Calculated properties

Task: estimate the PBEsol at r2SCAN's lattice result for a Li-for-Ga substitution (Li_Ga) in zinc-blende GaAs (F-43m) (-2 charge state, Td symmetry).
Answer: ⟨d(Li–As)⟩ (defect Li, 4 neighbors, 64-site cell, 1 k-point) 2.399 Å